First-principles data

RPBE predicts that the bcc Mo Σ13 (431)[1̄11] symmetric tilt grain boundary containing Zr (A = 1.01 nm² per solute) (remark: the same calculation in r2SCAN missed its lab check) has an energy change on moving the solute from a substitutional site in bulk Mo to the most stable segregation site of -0.84 eV.